reaction Co(iPr-amd)2* → Co(CH3CH(CH2)NC(CH3)NCH(CH3)CH3)(iPr-amd)* + H* on Co/Si-terminated CoSi(100) precovered with 10.2 H per nm², 1.56 nm² cell, iPr-amd: N,N'-diisopropylacetamidinate by rev-vdW-DF2 (remark: this method missed its lab check on clean surfaces' barriers; the clean surface was searched harder than the layer) => ΔETS relative to the clean surface (gas-phase reference for both) 2.22 eV
HF2⁻ attack in aqueous solution that breaks the Si–Si bond of SiH-Si below the dimer of a nine-atom Si(100) cluster passivated with hydrogen, extra explicit waters: 3, etchant: 1 M, mechanism: associative by ωB97M-V/C-PCM//B3LYP-D4 (remark: this method missed its lab check) => Gibbs energy of activation at 25 °C taken as the largest increase from the reactants or any preceding minimum 108.3 kJ/mol, decadic logarithm of the Eyring–Polanyi rate per bond in s⁻¹ at 25 °C with etchant at 1 mol dm⁻³ -6.2
amorphous In-Ga-Zn oxide (In:Ga:Zn = 1:4:1), O atom (bonded to 1 In and 2 Ga; 1.91 Å from the defect) at interstitial H (charge -1; as a hydroxyl; nearest metals Ga at 2.5 Å, Ga at 2.6 Å, In at 2.8 Å, Ga at 2.8 Å and Ga at 3.6 Å) by DFT-r2SCAN (remark: not checked against measurements; a learned potential made the glass; metals trap two of the electrons, and in HSE06 such forms are almost never as stable as charge +1; without the cell's charged background, about 0.2 eV higher per unit of positive charge; with the core hole its sign may differ) => initial-state contribution to the O 1s binding energy shift from the average over O atoms in the defect-free film 0.12 eV, change in the atom's initial-state O 1s binding energy on introducing the defect -0.13 eV
HfO2:Gd (Pca2₁, 6.25% cation-site substitution, 1.56% of O sites vacant for charge balance), (001) layer under equibiaxial strain of +2%, one Hf30Gd2O63 special quasi-random cell, domain-wall-free polarization reversal through the tetragonal phase by r2SCAN+rVV10 (remark: the tetragonal structure is distorted) => average displacement of the anions with respect to the cations 0.497 Å, effective anion charge averaged over the switching path -1.86 e
the reaction Ru(cymene)(chd)* → Ru(cyclo[C(C(CH3)2)CHCHC(CH3)CHCH])(chd)* + H* on Ru(0001) precovered with 7.5 O per nm², 1.59 nm² cell, chd: 1,3-cyclohexadiene, cymene: p-cymene by harmonic transition-state theory on rev-vdW-DF2 (remark: this method missed its lab check on clean surfaces' barriers; includes a transfer of charge that depends on the cell, and is probably overstated; may be too fast, as any rise to the separated fragments isn't counted) => lg(k_fwd/s⁻¹) at 200 °C 7.3, lg(k_fwd/s⁻¹) at 300 °C 8.3, lg(k_fwd/s⁻¹) at 400 °C 9.0
the reaction Si3H8* → SiH3SiH2SiH2* + H* on Si-terminated IrSi(011) (axes b < a < c) precovered with 2.5 CH2CHCH2 per nm², 1.57 nm² cell by RPBE//rev-vdW-DF2 (remark: the layer rearranges into a higher form than its reference, and a lower one may exist; an adsorbate has partly split; an adsorbed state may be short-lived; the saddle has no imaginary mode on a rigid slab; the saddle is mainly another motion than the bond's breaking) => reverse activation barrier from the separately adsorbed products 1.35 eV
amorphous In-Zn mixed oxide with a molar In-to-Zn ratio of 2:1, Zn atom (bonded to 4 O; 3.83 Å from the defect) at interstitial H (charge -1; as H on metal; nearest metals In at 2.0 Å, In at 2.1 Å, In at 2.8 Å, In at 3.0 Å and Zn at 3.0 Å) by DFT-r2SCAN (remark: such values missed their lab check; a learned potential made the glass; usually not the lowest form at this charge; includes a lasting rearrangement of the glass) => C_Q(⁶⁷Zn) 23.4 MHz, electric field gradient asymmetry parameter 0.28
SiO2 (space group #92), tetragonal α-cristobalite, [010] shear on (001) planes, relaxed in all other stresses by DFT-r2SCAN => strain energy at 1.4% shear strain 0.7 meV atom⁻¹, strain energy at 2.4% shear strain 2.0 meV atom⁻¹, strain energy at 3% shear strain 3.0 meV atom⁻¹, strain energy at 3.5% shear strain 4.1 meV atom⁻¹, strain energy at 4.4% shear strain 6.3 meV atom⁻¹, strain energy at 5.2% shear strain 9.1 meV atom⁻¹
diamond cubic Si (space group Fd-3m), Bi on Si's site next to a vacancy of Si, charge 0, spin 1/2, about Cs symmetry, nucleus: Si with 3 Si at 2.34 to 2.35 Å and 1 Bi at 2.71 Å, 4.52 Å from the atom with the most spin, mean of 2 alike by PBEsol on HSE06 geometries (remark: the ground state is unsure; may be spin-contaminated) => Voronoi spin population of the atom 0.046 electrons
4H-SiC (space group #186), F_{i}-S_{C} associate, 4H polytype, charge 0, spin 1/2, on the hexagonal site of C, about Cs symmetry, nucleus: S with 4 Si at 2.16 to 2.25 Å and 1 F at 2.26 Å, part of the defect, 2.16 Å from the atom with the most spin by PBEsol on HSE06 geometries (remark: probably depends on the cell's size; a mean over unlike nuclei or directions) => ³³S nuclear quadrupole coupling constant 4.74 MHz, Voronoi spin population of the atom 0.025 electrons
a free-standing (010) film of 6 cation layers cut from antipolar orthorhombic (Pbca) Hf0.5Zr0.5O2, indexed on a 10.0 × 5.2 × 5.1 Å cell, Hf and Zr in alternate planes, with 2 × (O replaced by NH) on each face per 51 Å² cell by LDA on r2SCAN+rVV10 geometries (remark: not checked against measurements; the bare film is only metastable) => total-energy change per substitution of NH for O on the bare film, with uptake of NH3 and release of H2O (negative when energetically favoured) 0.730 eV
cubic Y2O3 (space group #206), Si_{Y}-N_{O} associate, charge +2, C1 symmetry, local vibrational mode: the highest of 5, shared by the defect's Si and N by DFT-r2SCAN (remark: its lab check passed, but had no case like this) => Δω_harm (²⁸Si→³⁰Si at defect Si) -9.3 cm-1, ν_harm(¹⁵N) − ν_harm(¹⁴N) for isotopic substitution of the defect N -16.6 cm-1, ¹⁶O → ¹⁸O isotope shift of the harmonic frequency for an O atom 1.67 Å from the defect Si atom -1.5 cm-1